{"formula": "decomposition of *Ir(CH2CHCH2)(CO)3 to *Ir(CH2CHCH2)(CO)2 and *CO on NH-modified Ir(211) (NH coverage 7.7 nm⁻²)", "case": "1.82 nm² cell", "xc": "harmonic transition-state theory on r²SCAN+rVV10//rev-vdW-DF2", "remark": "the same calculation in rev-vdW-DF2 missed its lab check on clean surfaces' barriers; an adsorbed state may be short-lived; it may split as it lands; may be too fast, as any rise to the separated fragments isn't counted", "log10 of the forward rate constant in s⁻¹ (200 °C)": 12.7, "log10 of the forward rate constant in s⁻¹ (300 °C)": 12.7, "log10 of the forward rate constant in s⁻¹ (400 °C)": 12.7}
{"formula": "surface reaction BHCl_ads → BH_ads + Cl_ads on single-crystal Rh(100)", "xc": "harmonic transition-state theory on rev-vdW-DF2", "remark": "this method missed its lab check on barriers", "log10 of the forward rate constant in s⁻¹ (200 °C)": 12.6, "log10 of the forward rate constant in s⁻¹ (300 °C)": 12.6, "log10 of the forward rate constant in s⁻¹ (400 °C)": 12.6, "log10 of the backward rate constant in s⁻¹ (300 °C, per site at unit coverages)": 0.7}